First-principles data

The (010) surface of HfVO4 in P2/c (15.3 Å film) was studied in hybrid DFT (HSE06), where its calculated band gap equals 2.13 eV.
The (001) surface of Na3ScF6 in P21/c (8.1 Å film) was studied in hybrid DFT (HSE06), where its calculated band gap equals 8.24 eV.
RuPd2NiGe2 in P42/nmc was studied in DFT (r2SCAN), where its calculated band gap equals 0.00 eV.
The (10-10) surface of PtTe in P63/mmc (11.0 Å film) was studied in DFT (r2SCAN), where its calculated band gap equals 0.00 eV. In experiments on bulk PtTe (orthorhombic), the band gap is 0 eV (a metal, no gap).